Calculated properties

[r2SCAN+rVV10 shifted to the HSE06 gap] C21H16FN (P-1): refractive index at 589 nm for light polarized at 23° to b = 1.65, index of refraction at 31° to the a-axis for a wavelength of 589 nm = 2.01, principal refractive index at 589 nm (axis inclined 29° to c) = 2.12